Simulation summary

According to optB88-vdW, Sr2PdPtGe6 [Amm2] has a density of states within about 0.2 eV of the Fermi level of 0.370 states/eV per atom. At the rev-vdW-DF2 level, TiFe$_2$Co$_2$Au [Imm2] ((001)-plane biaxial strain: -1%) (remark: doubtful) shows a density of states within about 0.2 eV of the Fermi level of 0.815 states/eV per atom, a spin polarisation near the Fermi level of -41.66 % and a largest spin moment on one atom of 2.227 μB. According to hybrid DFT (HSE06), Ba2CaAl [P4mm] has a density of states within about 0.2 eV of the Fermi level of 1.017 states/eV per atom, a mean Fermi velocity of 2.761 10⁵ m/s, a shear modulus (Hill average) of 8.58 GPa, a Young's modulus (Hill average) of 21.44 GPa, an elastic constant C11 of 27.37 GPa and an elastic constant C12 of 6.62 GPa. According to r2SCAN-L, Zr2GaSb3 [P-4m2] (+2.4% shear strain between [100] and [001]) has a density of states within about 0.2 eV of the Fermi level of 0.368 states/eV per atom, an energy relative to the unstrained cell of 2.131 meV/atom and a shear stress of 1.263 GPa. At the BLYP level, SrRuIrSe$_6$ [P312] (remark: doubtful: it relaxed to a cell whose proportions differ from the given one's by over 8%) shows a density of states within about 0.2 eV of the Fermi level of 0.767 states/eV per atom. At the DFT (PBEsol) level, RuRh$_2$Zn [Cmmm] shows a density of states within about 0.2 eV of the Fermi level of 1.051 states/eV per atom, a mean Fermi velocity of 3.709 10⁵ m/s, a shear modulus (Hill average) of 106.1 GPa, a Young's modulus (Hill average) of 279.6 GPa, a Poisson's ratio (Hill average) of 0.318 and a longitudinal speed of sound in a polycrystal of 5.869 km/s. At the WC level, α-VIr [Cmmm] (+2.4% uniaxial strain along [010], other dimensions held) shows a density of states within about 0.2 eV of the Fermi level of 0.704 states/eV per atom and a mean Fermi velocity of 2.595 10⁵ m/s. At the hybrid DFT (HSE06) level, YAgIn5 [P4/mmm] shows a density of states within about 0.2 eV of the Fermi level of 0.339 states/eV per atom.